Calculated properties

Q: What does HSE06+D3 give for a 2D form of Al2Se5 (C2/m, no. 12) (1 layer thick)?
A: The electron affinity is 3.6 eV.

Task: estimate the HSE06 result for ordered Sc0.75Ga0.25N (Cmmm, no. 65).
Answer: calculated maximum gap around the Fermi energy 1.583 eV and calculated energy of the lowest unoccupied state relative to the highest occupied state 1.583 eV

Q: What does DSH give for substitutional Co on the Si site in In2Si2O7 (C2/m, no. 12) (sublattice concentration 1/8)?
A: The calculated maximum gap around the Fermi energy is 5.345 eV, the calculated energy of the lowest unoccupied state relative to the highest occupied state is 5.345 eV, the net spin magnetisation per cell is 5 Bohr magnetons and the maximum spin magnetic moment on a single atom is 3.512 Bohr magnetons.

Task: estimate the HSE06 result for a (100)-oriented Se surface (Cmcm, no. 63) (12.4 Å slab).
Answer: calculated E_gap 0.0 eV
Experimentally, bulk Se (gray, helical chains, P3121) has a band gap of 1.84 eV.

Task: estimate the PBEsol result for ZnMgHgBe3Te6 (Cm, no. 8).
Answer: mean atomic volume 27 A^3/atom

Q: What does HSE06 give for BiMg2Rb2As (Imma, no. 74)?
A: The mean atomic volume is 33 A^3/atom.

Q: What does MACE-MPA-0 (machine-learned potential) give for Ba2Au4SiGeS4Se4 (P2)?
A: The arithmetic mean of the Voigt and Reuss shear moduli is 5.10 GPa, the aggregate Young's modulus Y (VRH) is 13.82 GPa, the Γ-point frequency of the computational cell's topmost phonon branch is 465.3 1/cm, the formation energy referenced to the P21212 phases of BaAu2GeS2Se2 and BaAu2SiS2Se2 is -0.332 meV per atom, the Poisson's ratio from the Hill-averaged bulk and shear moduli is 0.356 and the longitudinal sound speed in the polycrystalline material is 1.946 km s⁻¹.

Task: estimate the r2SCAN result for PtAuMgAg (P2/m).
Answer: formation energy referenced to the R-3m phases of PtAuAg2 and PtAuMg2 -47.26 meV per atom

Q: What does optB88-vdW give for the (100) surface of YAlN2 (Pna21) (11.9 Å film)?
A: The electron affinity is 1.6 eV.

Q: What does PBEsol give for a (100)-oriented IrRu5Nb4 surface (P-1, no. 2) (8.9 Å slab)?
A: The γ_surf is 2.6 J m-2.

Q: What does HSE06 give for Sn4AuIr (P4/mmm, no. 123)?
A: The mean density of states in a window of roughly ±0.2 eV centred on EF is 0.300 states/eV per atom.

Q: What does rev-vdW-DF2 give for a neutral vacancy on the Pd sublattice (site 5 of 5) in In3Pd12W (P4/mmm, no. 123) (supercell size: 32 atoms, reference: pure elements) (remark: doubtful: it includes the strain energy of another functional's geometry)?
A: The defect formation energy is 1.2 eV.

Task: estimate the PBEsol result for a (110)-oriented Ni3Sr2 surface (Cmce, no. 64) (6.7 Å slab).
Answer: mean density of states in a window of roughly ±0.4 eV centred on EF 1.159 states/eV per atom

Task: estimate the PBEsol result for substitutional Y on the Th site (4-fold site) in Th3N4 (R-3m, no. 166) (sublattice concentration 1/21).
Answer: ΔE_sub 1.3 eV

Q: What does LDA give for substitutional C on the Se site (6-fold site) in Ti3Se4 (P63/m, no. 176) (sublattice concentration 1/16) (remark: doubtful: it includes the strain energy of another functional's geometry)?
A: The ΔE_sub is 2.6 eV.

Q: What does HSE06 give for substitutional Zn on the Au site (next to 5 Au, 4 Sc and 1 V) in Au4VSc (P4/mmm, no. 123) (sublattice concentration 1/16) (remark: doubtful: the cells may be in different spin or electronic states, so their differences needn't come from the stated change)?
A: The mean density of states in a window of roughly ±0.4 eV centred on EF is 0.254 states/eV per atom, the spin polarization ratio near the Fermi energy is 2.49 % and the net spin magnetisation per cell is 8.1 Bohr magnetons.

Q: What does PBEsol give for the (110) surface of HfZrRuRh (F-43m) (4.6 Å film)?
A: The mean density of states in a window of roughly ±0.2 eV centred on EF is 0.752 states/eV per atom.

Task: estimate the HSE06 result for a film with its surfaces parallel to the (001) planes of NiBaSi (~8 Å thick, indexed on the ordered crystal's axes, outermost Si replaced by Pb).
Answer: calculated E_gap 0.0 eV

Task: estimate the PBEsol result for a neutral vacancy on the Fe sublattice in PtCo2Fe (P4mm, no. 99) (supercell size: 32 atoms, reference: pure elements).
Answer: defect formation energy 1.9 eV

Q: What does SevenNet-0 (machine-learned potential) give for Rh substituting for Ir in IrCo3Ag3Cu (P-4m2) (1 in 4) (remark: doubtful: it relaxed to a cell whose proportions differ from the given one's by over 8%)?
A: The ΔE_sub is -0.5 eV.

Q: What does r2SCAN give for the (100) surface of TiV2WN2 (Imm2) (3.9 Å film)?
A: The workfunction is 3.4 eV.

Task: estimate the r2SCAN result for a (100)-oriented GaRh2CaGe surface (P4/nmm, no. 129) (4.1 Å slab).
Answer: workfunction 3.5 eV

Q: What does HSE06 give for a neutral Rh-on-Zr antisite in Zn3AuRhIrZr3 (P3, no. 143) (calculated in a cell of 27 atoms)?
A: The mean density of states in a window of roughly ±0.4 eV centred on EF is 0.467 states/eV per atom.

Q: What does r2SCAN+SOC give for the (001) surface of YInGaN3 (P21) (10.6 Å film)?
A: The ionization energy is 3.8 eV.

Task: estimate the r2SCAN result for a neutral vacancy on the Ti sublattice (site 2 of 2) in VTi2Hf3N6 (P3m1, no. 156) (supercell size: 48 atoms, reference: pure elements) (remark: doubtful: the cells may differ in a second way, such as a distortion that only some of them made, so their differences needn't come from the stated change).
Answer: defect formation energy 3.1 eV

Q: What does HISS give for a (10-10)-oriented Al3NiSc3Si2 surface (P-62m, no. 189) (11.3 Å slab)?
A: The workfunction is 3.4 eV.

Task: estimate the r2SCAN result for substitutional Sn on the Sb site in ScYSb2 (R-3m, no. 166) (sublattice concentration 1/14).
Answer: ΔE_sub 1.5 eV

Q: What does PET-OMat-S+D3(BJ) (machine-learned potential) give for Al substituting for Si (site 1 of 2) in orthorhombic SiAs2 (Pbam) (1 in 16)?
A: The ΔE_sub is -0.1 eV.

Task: estimate the BEEF-vdW result for Pd4Au3 (Immm) (remark: doubtful: it includes the strain energy of another functional's geometry).
Answer: heat of formation -0.1 eV atom⁻¹

Q: What does optB88-vdW give for a neutral vacancy on the Sn sublattice in ordered Sn0.5Ge2.5C (P1, no. 1) (supercell size: 32 atoms, reference: pure elements) (remark: doubtful: it includes the strain energy of another functional's geometry)?
A: The defect formation energy is 2.0 eV.

Task: estimate the r2SCAN result for the (100) surface of PtPd3Ni4 (I4/mmm) (3.8 Å film).
Answer: calculated E_gap 0.0 eV

Task: estimate the r2SCAN+rVV10 result for a neutral Pb-on-Te antisite in SnPb3Se3Te (P4mm, no. 99) (calculated in a cell of 32 atoms).
Answer: average outward displacement of the defect's nearest neighbors -0.042 Å and largest displacement of a host atom 0.161 Å